First-principles data

r²SCAN+rVV10 predicts that a freestanding (011)-oriented Hf0.5Zr0.5O2 thin film 8 cation layers thick, cut from the ferroelectric orthorhombic Pca2_1 phase (polarization along c, Hf and Zr on alternating planes, (1×2) surface cell of 75 Å² with 3 extra F⁻ on the positive side and 3 F on O sites on the negative side) (remark: not checked against measurements) has an avg. cation Bader charge, cation layer no. 7 from positive polar face of 2.67 e and an avg. cation Bader charge, cation layer no. 8 from positive polar face of 2.64 e. r²SCAN+rVV10 predicts that a free-standing (011) film of 8 cation layers cut from polar orthorhombic (Pca21) HfO2 (polar axis c, with 1 NH3 taken up on each face per 37 Å² cell) (remark: not checked against measurements; it may have no barrier to the lower form; only metastable) has an avg. cation Bader charge, cation layer no. 7 from positive polar face of 2.65 e and an avg. cation Bader charge, cation layer no. 8 from positive polar face of 2.62 e. r²SCAN+rVV10 gives a freestanding (110)-oriented ZrO2 thin film 8 cation layers thick, cut from the ferroelectric orthorhombic Pca2_1 phase (polar axis along c, 3 O replaced by NH on each surface per 37 Å² cell) (remark: not checked against measurements; sensitive to the arrangement of H) a mean cation q_Bader (cation layer 7 from the higher-E_vac face) of 2.60 e and a mean cation q_Bader (cation layer 8 from the higher-E_vac face) of 2.53 e.